Relaxed structures from a DFT study of Fe on W's site beside O on Se's site in free-standing monolayer 2H-WSe2

They can include metastable forms and reference structures, such as a clean host or a free molecule. Learned potentials proposed many of the starting structures, and made any amorphous part.

A slab (FeOSe71W35, charge +2), relaxed in r2SCAN+rVV10:
108
Lattice="19.7951 0 0 -9.8975 17.143 0 0 0 19" pbc="T T F"
Se 0 1.854 7.719
Se 3.286 1.917 7.891
Se 6.594 1.911 7.936
Se 9.898 1.911 7.945
Se 13.202 1.91 7.936
Se 16.51 1.917 7.891
Se -1.658 4.753 7.88
Se 1.658 4.752 7.88
Se 4.957 4.762 7.923
Se 8.25 4.761 7.947
Se 11.545 4.761 7.947
Se 14.838 4.761 7.923
Se -3.304 7.613 7.927
Se 0 7.624 7.905
Se 3.304 7.612 7.927
Se 6.602 7.616 7.941
Se 13.193 7.616 7.941
Se -4.956 10.474 7.943
Se -1.652 10.475 7.932
Se 1.652 10.475 7.932
Se 4.956 10.474 7.943
Se 8.252 10.475 7.944
Se 11.543 10.475 7.944
Se -6.588 13.332 7.912
Se -3.297 13.333 7.937
Se 0 13.336 7.937
Se 3.298 13.333 7.937
Se 6.588 13.333 7.912
Se 9.898 13.345 7.918
Se -4.94 16.186 7.904
Se -1.649 16.198 7.939
Se 1.649 16.197 7.939
Se 4.941 16.186 7.904
Se 9.898 7.617 7.951
Se -8.312 16.225 7.971
Se 8.314 16.225 7.972
Fe 0 0.181 9.452
W -1.533 2.807 9.492
W 1.533 2.807 9.492
W 0 5.693 9.546
W 3.307 0.011 9.556
W 6.581 0.005 9.597
W 9.898 0.007 9.608
W 13.214 0.005 9.597
W 16.489 0.011 9.557
W 4.917 2.858 9.587
W 8.24 2.856 9.611
W 11.555 2.856 9.611
W 14.879 2.858 9.587
W 3.294 5.688 9.578
W 6.593 5.71 9.607
W 9.898 5.712 9.616
W 13.202 5.71 9.607
W 16.501 5.688 9.578
W -1.647 8.557 9.588
W 1.647 8.557 9.588
W 4.949 8.561 9.605
W 8.244 8.573 9.614
W 11.551 8.573 9.614
W 14.846 8.561 9.605
W -3.301 11.426 9.602
W 0 11.425 9.6
W 3.301 11.426 9.602
W 6.611 11.444 9.604
W 9.897 11.45 9.606
W 13.184 11.444 9.604
W -8.232 14.27 9.584
W -4.963 14.297 9.592
W -1.652 14.291 9.603
W 1.652 14.291 9.603
W 4.963 14.297 9.592
W 8.233 14.27 9.584
O -0.001 1.905 10.48
Se -8.374 16.311 11.1
Se 8.375 16.311 11.101
Se 3.191 1.909 11.214
Se 16.605 1.909 11.214
Se -1.606 4.681 11.206
Se 1.605 4.681 11.206
Se 0 7.582 11.242
Se 6.566 1.908 11.264
Se 9.898 1.907 11.278
Se 13.23 1.907 11.264
Se 4.926 4.751 11.262
Se 8.241 4.759 11.279
Se 11.554 4.759 11.28
Se 14.869 4.751 11.262
Se -3.285 7.591 11.256
Se 3.285 7.591 11.256
Se 6.591 7.613 11.278
Se 9.897 7.62 11.281
Se 13.203 7.613 11.278
Se -4.953 10.475 11.266
Se -1.649 10.462 11.262
Se 1.649 10.462 11.262
Se 4.952 10.475 11.266
Se 8.25 10.485 11.275
Se 11.544 10.485 11.275
Se -3.307 13.338 11.262
Se 0 13.333 11.267
Se 3.307 13.338 11.262
Se -6.598 13.357 11.275
Se 6.598 13.357 11.275
Se 9.898 13.374 11.262
Se -4.978 16.202 11.258
Se -1.66 16.197 11.268
Se 1.66 16.197 11.268
Se 4.978 16.202 11.258

A slab (FeOSe71W35, charge +2, net moment 2 μB), relaxed in r2SCAN+rVV10:
108
Lattice="19.7951 0 0 -9.8975 17.143 0 0 0 19" pbc="T T F"
Se 0 1.888 7.734
Se 3.259 1.926 7.9
Se 6.583 1.914 7.921
Se 9.898 1.916 7.932
Se 13.212 1.914 7.921
Se 16.537 1.925 7.9
Se -1.659 4.777 7.872
Se 1.659 4.777 7.872
Se 4.951 4.764 7.915
Se 8.249 4.758 7.934
Se 11.546 4.758 7.934
Se 14.844 4.764 7.915
Se -3.305 7.623 7.909
Se 0 7.639 7.894
Se 3.305 7.623 7.909
Se 6.597 7.611 7.926
Se 9.898 7.612 7.932
Se 13.198 7.612 7.926
Se -4.949 10.474 7.919
Se -1.649 10.484 7.913
Se 1.649 10.483 7.913
Se 4.949 10.474 7.919
Se 8.247 10.46 7.916
Se 11.548 10.46 7.916
Se -6.579 13.316 7.887
Se -3.297 13.335 7.912
Se 0 13.345 7.917
Se 3.298 13.336 7.912
Se 6.58 13.316 7.887
Se 9.898 13.312 7.879
Se -8.266 16.175 7.878
Se -4.942 16.192 7.885
Se -1.649 16.202 7.923
Se 1.649 16.201 7.923
Se 4.943 16.192 7.886
Se 8.267 16.175 7.879
Fe 9.898 17.101 9.39
W -1.517 2.865 9.51
W 1.517 2.865 9.51
W 0 5.717 9.541
W -8.238 14.271 9.535
W 8.238 14.272 9.535
W -6.61 17.133 9.54
W 6.61 17.133 9.54
W 6.579 0.008 9.579
W 9.898 0.012 9.592
W 13.216 0.008 9.579
W 4.915 2.86 9.579
W 8.233 2.853 9.598
W 11.562 2.853 9.598
W 14.881 2.86 9.579
W -3.293 5.71 9.569
W 3.292 5.71 9.569
W 6.592 5.709 9.595
W 9.898 5.712 9.603
W 13.203 5.709 9.595
W -4.946 8.57 9.588
W -1.652 8.572 9.574
W 1.652 8.572 9.574
W 4.947 8.57 9.588
W 8.243 8.566 9.594
W 11.552 8.566 9.594
W -3.299 11.432 9.582
W 0 11.438 9.581
W 3.299 11.432 9.582
W 6.607 11.431 9.579
W 9.898 11.43 9.573
W 13.189 11.432 9.579
W -4.958 14.297 9.567
W -1.655 14.291 9.584
W 1.656 14.291 9.584
W 4.958 14.297 9.567
O 0 2.09 10.539
Se -8.353 16.276 11.11
Se 8.354 16.276 11.11
Se 3.177 1.908 11.198
Se 16.619 1.908 11.198
Se -1.612 4.732 11.217
Se 1.612 4.732 11.217
Se -3.289 7.609 11.246
Se 0 7.609 11.23
Se 3.289 7.609 11.246
Se -4.952 10.483 11.248
Se -1.648 10.476 11.246
Se 1.648 10.476 11.246
Se 4.952 10.483 11.248
Se -3.312 13.342 11.244
Se 3.312 13.342 11.244
Se -6.609 13.354 11.237
Se 6.609 13.354 11.237
Se 9.898 13.357 11.213
Se -4.981 16.199 11.236
Se -1.661 16.198 11.249
Se 1.662 16.198 11.249
Se 4.981 16.199 11.236
Se 6.559 1.905 11.254
Se 9.898 1.909 11.264
Se 13.237 1.905 11.254
Se 4.923 4.756 11.251
Se 8.241 4.757 11.266
Se 11.554 4.757 11.266
Se 14.872 4.756 11.251
Se 6.59 7.616 11.262
Se 9.898 7.621 11.265
Se 13.205 7.616 11.262
Se 8.252 10.482 11.25
Se 11.543 10.482 11.25
Se 0 13.343 11.25

A slab (FeOSe71W35, charge +2, net moment 4 μB), relaxed in r2SCAN+rVV10:
108
Lattice="19.7951 0 0 -9.8975 17.143 0 0 0 19" pbc="T T F"
Se -0.001 2.027 7.666
Se 3.266 1.912 7.924
Se 16.529 1.911 7.923
Se -1.673 4.813 7.895
Se 1.674 4.812 7.895
Se 0 7.657 7.93
Se -6.593 13.318 7.944
Se 6.594 13.318 7.945
Se -4.958 16.181 7.945
Se 4.959 16.181 7.946
Se 6.586 1.907 7.975
Se 9.898 1.904 7.984
Se 13.21 1.907 7.975
Se 4.953 4.759 7.955
Se 8.246 4.754 7.986
Se 11.55 4.754 7.986
Se 14.842 4.759 7.956
Se -3.305 7.635 7.959
Se 3.305 7.635 7.959
Se 6.601 7.609 7.981
Se 9.897 7.601 7.993
Se 13.195 7.609 7.981
Se -4.956 10.473 7.984
Se -1.655 10.495 7.967
Se 1.655 10.495 7.967
Se 4.956 10.473 7.984
Se 8.244 10.453 7.987
Se 11.551 10.453 7.987
Se -3.303 13.341 7.982
Se 0 13.344 7.976
Se 3.304 13.342 7.982
Se 9.897 13.287 7.972
Se -8.323 16.185 8.005
Se -1.655 16.2 7.977
Se 1.656 16.2 7.977
Se 8.326 16.186 8.007
Fe 0.002 0.232 9.534
W -1.526 2.876 9.497
W 1.524 2.875 9.497
W 6.57 -0.001 9.636
W 9.898 0.001 9.648
W 13.225 0 9.636
W 4.904 2.857 9.618
W 8.239 2.851 9.65
W 11.556 2.851 9.65
W 14.894 2.856 9.619
W -3.301 5.715 9.611
W 0.001 5.731 9.566
W 3.3 5.716 9.611
W 6.585 5.703 9.646
W 13.21 5.704 9.646
W -1.645 8.58 9.622
W 1.645 8.579 9.622
W 4.948 8.56 9.644
W 14.848 8.56 9.645
W -6.604 11.438 9.649
W -3.304 11.431 9.643
W 0 11.433 9.638
W 3.304 11.433 9.643
W 6.604 11.436 9.649
W 8.232 14.211 9.632
W 11.563 14.209 9.631
W -4.979 14.293 9.635
W -1.649 14.299 9.643
W 1.65 14.299 9.643
W 4.98 14.292 9.635
W -6.612 17.137 9.595
W 6.613 17.138 9.596
W 9.898 5.696 9.657
W 8.244 8.555 9.657
W 11.551 8.554 9.657
W 9.897 11.4 9.653
O -0.001 2.055 10.524
Se 3.153 1.918 11.228
Se 16.643 1.917 11.23
Se -1.608 4.724 11.232
Se 1.609 4.724 11.232
Se -8.366 16.259 11.176
Se 8.366 16.259 11.178
Se 6.552 1.906 11.298
Se 9.897 1.901 11.317
Se 13.243 1.907 11.298
Se 4.916 4.745 11.297
Se 14.879 4.745 11.297
Se 8.234 4.751 11.319
Se 11.561 4.75 11.319
Se -3.28 7.607 11.295
Se 0 7.603 11.275
Se 3.28 7.607 11.295
Se 6.587 7.603 11.319
Se 9.897 7.601 11.324
Se 13.208 7.604 11.32
Se -4.949 10.471 11.31
Se -1.65 10.476 11.303
Se 1.65 10.476 11.303
Se 4.948 10.471 11.309
Se 8.24 10.46 11.321
Se 11.555 10.46 11.321
Se -6.597 13.339 11.334
Se -3.31 13.346 11.301
Se 0 13.338 11.308
Se 3.31 13.346 11.301
Se 6.598 13.338 11.334
Se 9.898 13.31 11.307
Se -4.994 16.202 11.298
Se -1.667 16.202 11.309
Se 1.667 16.201 11.309
Se 4.993 16.202 11.298

A slab (FeOSe71W35, net moment 2 μB), relaxed in r2SCAN+rVV10:
108
Lattice="19.7951 0 0 -9.8975 17.143 0 0 0 19" pbc="T T F"
Se 0 2.019 7.683
Se 3.257 1.913 7.933
Se 16.538 1.913 7.934
Se -1.669 4.806 7.907
Se 1.669 4.806 7.906
Se 0 7.654 7.94
Se 9.898 13.279 7.946
Se -4.959 16.182 7.943
Se 4.96 16.182 7.943
Se 6.58 1.907 7.972
Se 9.898 1.906 7.982
Se 13.215 1.907 7.972
Se 4.949 4.761 7.961
Se 8.246 4.754 7.985
Se 11.549 4.754 7.985
Se 14.846 4.76 7.961
Se -3.305 7.632 7.963
Se 3.305 7.632 7.963
Se 6.597 7.61 7.982
Se 9.898 7.605 7.986
Se 13.198 7.61 7.982
Se -4.954 10.476 7.977
Se -1.653 10.491 7.971
Se 1.653 10.491 7.971
Se 4.954 10.476 7.977
Se 8.244 10.454 7.982
Se 11.551 10.454 7.982
Se -6.606 13.326 7.958
Se -3.305 13.337 7.975
Se 0 13.344 7.974
Se 3.306 13.337 7.975
Se 6.606 13.326 7.958
Se -8.323 16.188 7.977
Se -1.656 16.197 7.977
Se 1.656 16.197 7.978
Se 8.324 16.188 7.978
Fe 0 0.117 9.503
W -1.517 2.874 9.512
W 1.518 2.874 9.511
W 6.569 0.002 9.63
W 9.898 0.004 9.642
W 13.226 0.002 9.63
W 8.235 2.848 9.645
W 11.561 2.848 9.645
W 4.905 2.856 9.618
W 14.89 2.856 9.619
W -3.296 5.715 9.616
W 0 5.729 9.575
W 3.296 5.715 9.615
W 6.587 5.703 9.643
W 13.208 5.703 9.643
W -4.946 8.57 9.642
W -1.648 8.577 9.625
W 1.648 8.577 9.625
W 4.946 8.57 9.642
W -6.6 11.431 9.642
W -3.305 11.432 9.639
W 0 11.438 9.637
W 3.305 11.432 9.639
W 6.6 11.431 9.642
W 9.898 11.408 9.642
W 8.283 14.236 9.617
W 11.513 14.236 9.617
W -4.968 14.295 9.628
W -1.654 14.291 9.638
W 1.655 14.291 9.639
W 4.968 14.295 9.629
W -6.626 17.125 9.587
W 6.627 17.125 9.588
W 9.898 5.702 9.651
W 8.246 8.555 9.65
W 11.55 8.555 9.65
O 0 2.061 10.529
Se 3.155 1.909 11.224
Se 16.64 1.91 11.225
Se -1.609 4.726 11.242
Se 1.609 4.725 11.241
Se -8.373 16.271 11.173
Se 8.374 16.272 11.174
Se 6.551 1.904 11.294
Se 9.898 1.902 11.308
Se 13.244 1.903 11.294
Se 4.918 4.746 11.294
Se 8.237 4.75 11.31
Se 11.558 4.75 11.31
Se 14.877 4.746 11.294
Se -3.285 7.609 11.295
Se 0 7.606 11.277
Se 3.286 7.609 11.294
Se 6.588 7.606 11.311
Se 9.898 7.606 11.317
Se 13.207 7.606 11.311
Se -4.95 10.478 11.307
Se -1.649 10.478 11.298
Se 1.649 10.477 11.298
Se 4.951 10.478 11.307
Se 8.243 10.464 11.309
Se 11.552 10.464 11.309
Se -6.616 13.35 11.302
Se -3.313 13.343 11.297
Se 0 13.342 11.303
Se 3.313 13.343 11.297
Se 9.898 13.309 11.311
Se 6.617 13.35 11.302
Se -4.996 16.202 11.288
Se -1.667 16.199 11.298
Se 1.667 16.199 11.298
Se 4.996 16.201 11.288

A slab (FeOSe71W35, net moment 2 μB), relaxed in r2SCAN+rVV10:
108
Lattice="19.7951 0 0 -9.8975 17.143 0 0 0 19" pbc="T T F"
Se -0.001 1.948 7.699
Se 3.273 1.912 7.923
Se 16.523 1.911 7.926
Se -1.667 4.786 7.892
Se 1.667 4.787 7.892
Se 4.955 4.763 7.947
Se 14.84 4.763 7.947
Se -3.305 7.624 7.946
Se 0 7.64 7.924
Se 3.305 7.624 7.947
Se -6.577 13.313 7.935
Se 6.577 13.313 7.937
Se 9.898 13.334 7.941
Se -8.23 16.169 7.909
Se -4.928 16.185 7.93
Se 4.93 16.186 7.932
Se 8.235 16.171 7.915
Se 6.59 1.911 7.958
Se 9.897 1.911 7.97
Se 13.205 1.911 7.958
Se 8.249 4.761 7.972
Se 11.546 4.761 7.972
Se 6.601 7.616 7.967
Se 9.897 7.616 7.974
Se 13.194 7.616 7.967
Se -4.947 10.47 7.96
Se -1.65 10.482 7.952
Se 1.651 10.482 7.952
Se 4.948 10.471 7.962
Se 8.246 10.471 7.963
Se 11.548 10.47 7.962
Se -3.292 13.332 7.955
Se 0 13.337 7.957
Se 3.293 13.332 7.957
Se -1.644 16.195 7.959
Se 1.645 16.195 7.959
Fe 0 0.151 9.49
W -1.524 2.86 9.506
W 1.524 2.859 9.504
W 6.594 0.002 9.616
W 9.898 0.004 9.629
W 13.201 0.002 9.616
W 4.916 2.859 9.606
W 8.238 2.855 9.633
W 11.557 2.855 9.633
W 14.878 2.86 9.607
W -3.295 5.707 9.599
W 0 5.715 9.561
W 3.295 5.707 9.599
W 6.591 5.71 9.63
W 9.897 5.712 9.639
W 13.204 5.711 9.63
W -4.945 8.566 9.626
W -1.647 8.569 9.607
W 1.647 8.569 9.608
W 4.945 8.566 9.627
W 8.246 8.571 9.635
W 11.55 8.571 9.634
W -6.595 11.429 9.622
W -3.297 11.427 9.621
W 0 11.429 9.62
W 3.298 11.427 9.623
W 6.596 11.429 9.624
W 9.898 11.434 9.619
W -8.22 14.279 9.587
W -4.95 14.289 9.609
W -1.648 14.289 9.623
W 1.649 14.289 9.623
W 4.95 14.29 9.611
W 8.221 14.28 9.586
W -6.594 17.125 9.578
W 6.594 17.126 9.583
O -0.001 2.042 10.528
Se 3.173 1.906 11.213
Se 16.621 1.909 11.216
Se -1.609 4.715 11.229
Se 1.609 4.714 11.229
Se -8.292 16.252 11.202
Se 8.288 16.254 11.207
Se 6.561 1.906 11.282
Se 9.897 1.906 11.296
Se 13.234 1.906 11.283
Se 4.922 4.75 11.28
Se 8.239 4.758 11.299
Se 11.556 4.758 11.299
Se 14.873 4.751 11.28
Se -3.284 7.602 11.277
Se 0 7.595 11.259
Se 3.284 7.602 11.277
Se 6.591 7.615 11.297
Se 9.898 7.62 11.301
Se 13.204 7.616 11.296
Se -4.945 10.474 11.288
Se -1.647 10.468 11.281
Se 1.647 10.468 11.282
Se 4.946 10.474 11.29
Se 8.25 10.486 11.292
Se 11.546 10.486 11.291
Se -6.597 13.345 11.28
Se -3.303 13.337 11.282
Se 0 13.333 11.288
Se 3.303 13.338 11.283
Se 6.599 13.347 11.282
Se 9.898 13.372 11.251
Se -4.962 16.2 11.27
Se -1.656 16.195 11.287
Se 1.656 16.195 11.288
Se 4.961 16.2 11.273

A slab (FeOSe71W35, net moment 4 μB), relaxed in r2SCAN+rVV10:
108
Lattice="19.7951 0 0 -9.8975 17.143 0 0 0 19" pbc="T T F"
Se 0 2.032 7.672
Se 3.272 1.906 7.938
Se 16.523 1.906 7.938
Se -1.675 4.813 7.899
Se 1.675 4.813 7.899
Se 0 7.657 7.939
Se 6.588 1.907 7.983
Se 9.898 1.909 7.995
Se 13.207 1.907 7.983
Se 4.956 4.762 7.967
Se 8.249 4.758 7.996
Se 11.546 4.758 7.995
Se 14.84 4.762 7.967
Se -3.308 7.634 7.966
Se 3.308 7.634 7.966
Se 6.601 7.614 7.991
Se 9.898 7.611 8
Se 13.194 7.614 7.991
Se -4.949 10.473 7.988
Se -1.652 10.491 7.975
Se 1.652 10.491 7.975
Se 4.95 10.473 7.988
Se 8.247 10.464 7.995
Se 11.549 10.464 7.995
Se -6.583 13.313 7.968
Se -3.297 13.336 7.987
Se 0 13.342 7.983
Se 3.297 13.336 7.987
Se 6.583 13.313 7.968
Se 9.898 13.318 7.988
Se -8.264 16.174 7.982
Se -4.934 16.183 7.962
Se -1.647 16.196 7.986
Se 1.647 16.196 7.986
Se 4.935 16.183 7.961
Se 8.265 16.175 7.983
W -1.535 2.888 9.503
W 1.535 2.888 9.503
W 6.591 0.001 9.644
W 13.204 0.001 9.644
Fe 0 0.302 9.558
W 4.91 2.859 9.626
W 14.886 2.859 9.626
W -3.296 5.716 9.616
W 0 5.729 9.57
W 3.297 5.716 9.616
W -1.648 8.576 9.627
W 1.648 8.576 9.627
W 4.946 8.567 9.65
W -3.299 11.429 9.649
W 0 11.434 9.644
W 3.299 11.429 9.649
W -8.221 14.239 9.64
W 8.222 14.239 9.64
W -4.956 14.29 9.644
W 4.956 14.29 9.644
W -6.602 17.122 9.605
W 6.602 17.122 9.605
W 9.898 0.004 9.655
W 8.237 2.853 9.657
W 11.558 2.853 9.657
W 6.59 5.707 9.652
W 9.898 5.707 9.664
W 13.206 5.708 9.652
W -4.945 8.567 9.65
W 8.244 8.563 9.662
W 11.551 8.563 9.662
W -6.594 11.425 9.656
W 6.595 11.425 9.655
W 9.898 11.418 9.659
W -1.648 14.291 9.651
W 1.649 14.291 9.651
O 0 2.079 10.532
Se 3.159 1.914 11.23
Se 16.636 1.914 11.23
Se -1.608 4.729 11.239
Se 1.608 4.728 11.239
Se -8.301 16.236 11.226
Se 8.301 16.235 11.227
Se 6.555 1.908 11.305
Se 9.898 1.906 11.321
Se 13.24 1.908 11.305
Se 4.918 4.75 11.299
Se 14.877 4.75 11.299
Se 8.237 4.755 11.323
Se 11.558 4.755 11.323
Se -3.283 7.606 11.299
Se 0 7.602 11.276
Se 3.283 7.606 11.298
Se 6.587 7.609 11.321
Se 9.898 7.611 11.328
Se 13.208 7.609 11.322
Se -4.942 10.47 11.317
Se -1.646 10.471 11.306
Se 1.646 10.471 11.306
Se 4.942 10.47 11.317
Se 8.243 10.47 11.324
Se 11.552 10.47 11.325
Se -6.587 13.331 11.327
Se -3.302 13.339 11.311
Se 0 13.335 11.315
Se 3.303 13.339 11.31
Se 6.587 13.331 11.327
Se 9.898 13.338 11.307
Se -4.968 16.204 11.301
Se -1.657 16.197 11.315
Se 1.657 16.197 11.315
Se 4.968 16.204 11.301

A slab (FeOSe71W35, net moment 6 μB), relaxed in r2SCAN+rVV10:
108
Lattice="19.7951 0 0 -9.8975 17.143 0 0 0 19" pbc="T T F"
Se -0.031 2.005 7.673
Se 3.259 1.897 7.935
Se 16.496 1.919 7.924
Se -1.682 4.829 7.871
Se 1.665 4.796 7.892
Se 0.001 7.654 7.928
Se -6.562 13.297 7.947
Se 4.93 16.184 7.937
Se 6.584 1.905 7.972
Se 9.89 1.91 7.981
Se 13.194 1.912 7.97
Se 4.948 4.757 7.958
Se 8.242 4.759 7.984
Se 11.537 4.762 7.983
Se 14.828 4.774 7.95
Se -3.309 7.638 7.951
Se 3.306 7.628 7.955
Se 6.597 7.614 7.98
Se 9.892 7.615 7.989
Se 13.189 7.62 7.977
Se -4.944 10.469 7.974
Se -1.646 10.489 7.96
Se 1.656 10.489 7.962
Se 4.953 10.475 7.978
Se 8.247 10.469 7.986
Se 11.547 10.467 7.983
Se -3.287 13.331 7.974
Se 0.006 13.34 7.969
Se 3.303 13.337 7.977
Se 6.59 13.323 7.955
Se 9.898 13.33 7.987
Se -8.222 16.139 7.97
Se -4.92 16.176 7.953
Se -1.641 16.193 7.973
Se 1.647 16.197 7.973
Se 8.272 16.201 7.989
W -1.581 2.923 9.485
W 1.502 2.868 9.496
W 9.898 0.005 9.643
W 13.205 0.001 9.63
W 16.45 0.007 9.596
Fe 0.149 0.228 9.581
W 4.903 2.852 9.617
W 8.231 2.854 9.646
W 11.547 2.856 9.644
W 14.87 2.872 9.612
W -3.301 5.721 9.601
W -0.008 5.724 9.558
W 3.288 5.71 9.606
W 6.583 5.706 9.642
W 13.197 5.715 9.638
W -4.946 8.566 9.636
W -1.648 8.577 9.613
W 1.649 8.574 9.615
W 4.943 8.565 9.639
W -6.588 11.42 9.644
W -3.291 11.424 9.636
W 0.005 11.432 9.631
W 3.3 11.428 9.637
W 6.596 11.434 9.645
W 9.9 11.421 9.649
W -8.182 14.214 9.633
W -4.944 14.278 9.633
W -1.641 14.289 9.638
W 1.65 14.292 9.637
W 4.964 14.298 9.631
W 8.213 14.255 9.632
W -6.584 17.11 9.6
W -3.297 17.141 9.634
W 9.891 5.71 9.652
W 8.239 8.565 9.652
W 11.548 8.566 9.651
O -0.041 2.039 10.488
Se 3.152 1.906 11.22
Se 16.609 1.926 11.216
Se -1.619 4.741 11.235
Se 1.596 4.715 11.227
Se -8.242 16.185 11.244
Se 8.305 16.266 11.207
Se 6.553 1.906 11.295
Se 9.891 1.907 11.31
Se 13.228 1.912 11.29
Se 4.911 4.746 11.288
Se 8.232 4.756 11.312
Se 11.551 4.758 11.31
Se 14.868 4.762 11.286
Se -3.284 7.608 11.284
Se -0.001 7.6 11.262
Se 3.28 7.602 11.287
Se 6.583 7.609 11.311
Se 9.893 7.615 11.316
Se 13.204 7.613 11.309
Se -4.936 10.465 11.305
Se -1.64 10.468 11.294
Se 1.649 10.469 11.295
Se 4.944 10.472 11.305
Se 8.244 10.475 11.313
Se 11.552 10.472 11.314
Se -6.562 13.31 11.327
Se -3.29 13.332 11.299
Se 0.006 13.333 11.303
Se 3.307 13.341 11.295
Se 6.59 13.341 11.319
Se 9.898 13.348 11.29
Se -4.948 16.193 11.293
Se -1.649 16.193 11.305
Se 1.658 16.198 11.301
Se 4.96 16.205 11.299

A slab (FeOSe71W35, charge +1, net moment 1 μB), relaxed in r2SCAN+rVV10:
108
Lattice="19.7951 0 0 -9.8975 17.143 0 0 0 19" pbc="T T F"
Se -0.001 1.892 7.728
Se 3.259 1.924 7.903
Se 6.584 1.913 7.93
Se 9.898 1.912 7.94
Se 13.211 1.913 7.931
Se 16.536 1.924 7.903
Se -1.66 4.778 7.879
Se 1.661 4.778 7.879
Se 4.952 4.761 7.92
Se 8.248 4.758 7.942
Se 11.548 4.758 7.943
Se 14.843 4.761 7.922
Se -3.303 7.622 7.919
Se 0 7.638 7.9
Se 3.303 7.622 7.919
Se 6.599 7.611 7.935
Se 9.898 7.608 7.941
Se 13.196 7.611 7.935
Se -4.95 10.47 7.929
Se -1.651 10.483 7.922
Se 1.651 10.483 7.922
Se 4.95 10.471 7.929
Se 8.245 10.46 7.927
Se 11.55 10.46 7.927
Se -6.582 13.316 7.896
Se -3.296 13.334 7.923
Se 0 13.341 7.926
Se 3.296 13.335 7.924
Se 6.583 13.316 7.897
Se 9.898 13.31 7.893
Se -8.269 16.177 7.895
Se -4.943 16.187 7.895
Se -1.65 16.2 7.93
Se 1.651 16.2 7.931
Se 4.944 16.187 7.896
Se 8.269 16.177 7.896
Fe 9.898 17.114 9.411
W -1.517 2.857 9.509
W 1.515 2.857 9.509
W 0 5.717 9.546
W -8.237 14.27 9.547
W 8.238 14.27 9.548
W -6.608 17.136 9.546
W 6.608 17.136 9.547
W 6.578 0.005 9.586
W 9.898 0.007 9.599
W 13.217 0.005 9.587
W 4.911 2.859 9.583
W 8.237 2.853 9.604
W 11.558 2.853 9.605
W 14.884 2.858 9.584
W -3.295 5.706 9.576
W 3.295 5.706 9.575
W 6.59 5.708 9.601
W 9.898 5.707 9.61
W 13.205 5.708 9.602
W -1.648 8.571 9.581
W 1.648 8.571 9.581
W 4.948 8.566 9.596
W 8.246 8.565 9.602
W 11.55 8.565 9.603
W 14.848 8.566 9.596
W -3.302 11.43 9.59
W 0 11.433 9.589
W 3.302 11.43 9.59
W 6.604 11.432 9.589
W 9.898 11.424 9.583
W 13.191 11.432 9.588
W -4.96 14.292 9.576
W -1.652 14.292 9.591
W 1.652 14.292 9.592
W 4.96 14.292 9.577
O -0.001 2.067 10.534
Se -8.349 16.276 11.121
Se 8.351 16.276 11.121
Se 3.173 1.909 11.201
Se 16.622 1.909 11.202
Se -1.611 4.726 11.217
Se 1.612 4.726 11.217
Se 0 7.604 11.237
Se -3.309 13.341 11.25
Se -6.608 13.352 11.247
Se 6.609 13.352 11.248
Se 9.898 13.353 11.222
Se -4.982 16.197 11.241
Se 4.982 16.197 11.242
Se 6.559 1.905 11.256
Se 9.897 1.905 11.269
Se 13.236 1.905 11.257
Se 4.924 4.751 11.256
Se 8.239 4.756 11.271
Se 11.556 4.756 11.272
Se 14.872 4.752 11.256
Se -3.287 7.607 11.251
Se 3.287 7.606 11.25
Se 6.591 7.613 11.268
Se 9.898 7.616 11.271
Se 13.204 7.614 11.268
Se -4.951 10.478 11.256
Se -1.649 10.474 11.252
Se 1.65 10.474 11.252
Se 4.952 10.478 11.256
Se 8.25 10.479 11.259
Se 11.545 10.48 11.258
Se 0 13.338 11.256
Se 3.309 13.341 11.25
Se -1.663 16.198 11.255
Se 1.662 16.198 11.256
